Simulation summary

Task: estimate the r²SCAN+rVV10 result for a surface Mo atom (bonded to 10 Mo, and to 2 C and Ni of the adsorbate; 0.2 Å above the adsorbate-free surface's top heavy atom; one of 3 alike) beside intact adsorbed NiCp2 on bare Mo(110) surface (coverage 0.89 per nm²) (remark: partly dissociated, with a bond stretched by over 18%; at best metastable, as a reacted form is lower).
Answer: shortest Mo–Mo bond 2.68 angstrom, largest bonded Mo–Mo distance 3.21 angstrom, shortest Mo–C bond length to the adsorbate 2.37 angstrom, longest surface–adsorbate Mo–C bond 2.38 angstrom and interatomic distance of the Mo-Ni bond (substrate to adsorbate) 2.84 angstrom